DFT results

Compound; Symmetry; Case; Method; Remark; Defect formation energy of dissolved Ni, chemical potentials fixed by bulk Ni and bulk Si [eV]
TaSi2; P6_222; Ni_Si; optB86b-vdW on r2SCAN geometries; not checked against measurements; 0.37